r2SCAN+rVV10 gives HfO(C2O4) (space group I-4m2) a cell volume per atom of 11.2 Å³ per atom.
r2SCAN predicts that Fe$_{3}$CoB$_{3}$ (space group Pmc2$_{1}$) has a ΔH$_{f}$ of -0.25 eV/atom.